DFT results

According to r²SCAN with HSE06's shift, amorphous Zn54Ga40Sn6 oxide (remark: a learned potential made the glass) has a n (λ = 633 nm) of 1.970.

At the r²SCAN with HSE06's shift level, amorphous In2O3–SnO2–MgO (28.2 mol% In2O3, 38.5 mol% SnO2, 33.3 mol% MgO) (remark: a learned potential made the glass) shows a n (λ = 633 nm) of 2.025.

According to r²SCAN with HSE06's shift, amorphous Ga2O3–SiO2–SnO2–MgO (19.8 mol% Ga2O3, 35.9 mol% SiO2, 25.1 mol% SnO2, 19.2 mol% MgO) (remark: a learned potential made the glass) has a n (λ = 633 nm) of 1.748.

At the r²SCAN with HSE06's shift level, amorphous SiO2–HfO2–La2O3 (43.7 mol% SiO2, 41.4 mol% HfO2, 14.9 mol% La2O3) (remark: a learned potential made the glass) shows a n (λ = 633 nm) of 1.859.

At the r²SCAN with HSE06's shift level, amorphous In50Zr26Ga24 oxide (remark: a learned potential made the glass) shows a n (λ = 633 nm) of 2.063.

At the r²SCAN with HSE06's shift level, amorphous In2O3-SnO2 (molar ratio 86.9:13.1) (remark: a learned potential made the glass) shows a n (λ = 633 nm) of 2.160.

At the r²SCAN with HSE06's shift level, amorphous SnO2-ZnO (molar ratio 79:21) (remark: a learned potential made the glass) shows a n (λ = 633 nm) of 2.056.

At the r²SCAN with HSE06's shift level, amorphous Si93N7 at 2.264 g/cm³ (remark: a learned potential made the glass; this method failed a lab check: refractive index) shows a n (λ = 633 nm) of 4.090.

At the r²SCAN with HSE06's shift level, amorphous ZnO–Ga2O3–In2O3–SnO2 (64.6 mol% ZnO, 11 mol% Ga2O3, 11 mol% In2O3, 13.4 mol% SnO2) (remark: a learned potential made the glass) shows a n (λ = 633 nm) of 2.048.

According to r²SCAN with HSE06's shift, amorphous Si0.2C0.4H0.4 (density 2.053 g/cm³) (remark: a learned potential made the glass; this method failed a lab check: refractive index) has a n (λ = 633 nm) of 2.206.

At the r²SCAN with HSE06's shift level, amorphous H30N21Si49 (density 2.051 g/cm³) (remark: a learned potential made the glass; this method failed a lab check: refractive index) shows a n (λ = 633 nm) of 2.689.

At the r²SCAN with HSE06's shift level, amorphous In2O3–ZnO–ZrO2 (63.9 mol% In2O3, 24.6 mol% ZnO, 11.5 mol% ZrO2) (remark: a learned potential made the glass) shows a n (λ = 633 nm) of 2.133.

According to r²SCAN with HSE06's shift, amorphous C14H50N13Si23 (density 1.844 g/cm³) (remark: a learned potential made the glass; this method failed a lab check: refractive index) has a n (λ = 633 nm) of 1.886.

At the r²SCAN with HSE06's shift level, amorphous ZnO-SnO2-In2O3 (molar ratio 64.6:31.2:4.2) (remark: a learned potential made the glass) shows a n (λ = 633 nm) of 2.079.

At the r²SCAN with HSE06's shift level, amorphous ZnO–In2O3–Ga2O3–SnO2 (64.7 mol% ZnO, 10.2 mol% In2O3, 9.6 mol% Ga2O3, 15.6 mol% SnO2) (remark: a learned potential made the glass) shows a n (λ = 633 nm) of 2.048.

According to r²SCAN with HSE06's shift, amorphous Si74H17N9 at 2.329 g/cm³ (remark: a learned potential made the glass; this method failed a lab check: refractive index) has a n (λ = 633 nm) of 3.898.